Formula & System & Theory & Remark & Thermodynamically stable charge state across the entire band gap of Si [e] \\
\hline
N dangling bond (backed by two Si) with added H near the interface of nitrided SiO2 on Si(110) & d$_{int}$ = 0.2 Å (in Si, from interface #2) & r2SCAN meta-GGA & one site in one model; shallow levels aren't counted; a lower structure may be missing & 0.00 \\